Computed values

Calculations on Cu5Au2Ge [I4/mmm] with DFT-r2SCAN yield an interband ε2 at 3 eV of 9.2 and an interband ε2 at 5 eV of 5.9. Calculations on orthorhombic Y2SnGe2 [Cmmm, #65] with DFT-r2SCAN yield an interband ε2 at 0.5 eV of 59, an interband ε2 at 0.75 eV of 32, an interband ε2 at 1 eV of 28, an interband ε2 at 1.25 eV of 26, an interband ε2 at 1.5 eV of 25 and an interband ε2 at 2 eV of 21. Calculations on monoclinic Ti3Zn2Ga4 [C2/m, #12] with DFT-r2SCAN yield an interband ε2 at 0.5 eV of 40, an interband ε2 at 0.75 eV of 33, an interband ε2 at 1 eV of 28, an interband ε2 at 1.25 eV of 25, an interband ε2 at 1.5 eV of 20 and an interband ε2 at 2 eV of 15. Calculations on cubic Cu3ZrSe4 [P-43m, #215] with DFT-r2SCAN yield an interband ε2 at 3 eV of 3.2 and an interband ε2 at 5 eV of 5.9. With DFT-r2SCAN, we obtain for cubic ScCoPdSn [F-43m, #216] an interband ε2 at 3 eV of 11 and an interband ε2 at 5 eV of 10. With DFT-r2SCAN, we obtain for triclinic Ta3NbAu [P-1, #2] an interband ε2 at 0.5 eV of 132, an interband ε2 at 0.75 eV of 87, an interband ε2 at 1 eV of 64, an interband ε2 at 1.25 eV of 46, an interband ε2 at 1.5 eV of 36 and an interband ε2 at 2 eV of 23. Calculations on HfTiSbP [P-3m1] with DFT-r2SCAN yield an interband ε2 at 3 eV of 17 and an interband ε2 at 5 eV of 8.7. Calculations on Rh2CuAl8 [C2/m] with DFT-r2SCAN yield an interband ε2 at 0.5 eV of 72, an interband ε2 at 0.75 eV of 49, an interband ε2 at 1 eV of 41, an interband ε2 at 1.25 eV of 28, an interband ε2 at 1.5 eV of 23 and an interband ε2 at 2 eV of 23. With DFT-r2SCAN, we obtain for monoclinic La3CoZn [C2/m, #12] an interband ε2 at 3 eV of 12 and an interband ε2 at 5 eV of 5.6. With DFT-r2SCAN, we obtain for tetragonal CaTaVIr2 [I-4m2, #119] an interband ε2 at 0.5 eV of 46, an interband ε2 at 0.75 eV of 49, an interband ε2 at 1 eV of 28, an interband ε2 at 1.25 eV of 20, an interband ε2 at 1.5 eV of 18 and an interband ε2 at 2 eV of 15. Calculations on tetragonal Sr2IrAu3Ge4 [P-4m2, #115] with DFT-r2SCAN yield an interband ε2 at 0.5 eV of 47, an interband ε2 at 0.75 eV of 43, an interband ε2 at 1 eV of 31, an interband ε2 at 1.25 eV of 27, an interband ε2 at 1.5 eV of 17 and an interband ε2 at 2 eV of 10. Calculations on orthorhombic NbRhGe [Pnma, #62] with DFT-r2SCAN yield an interband ε2 at 3 eV of 19 and an interband ε2 at 5 eV of 11.